O hopping along O-Si⁴⁺-O in amorphous SiO2, model A (around 1: Si-O-Si 119° and 138°) was studied in hybrid DFT (HSE06), where its energy change in the hop equals 0.190 eV and its migration barrier equals 2.36 eV. an atom of sulfur moving across linkage 15 (Si²⁺-O-Si⁴⁺, bond angle of 142 degrees) in model A of the interface between Si(001) and SiO2 was studied in PET-MAD (a learned potential), where its energy change in the hop equals 0.422 eV and its migration barrier equals 0.919 eV.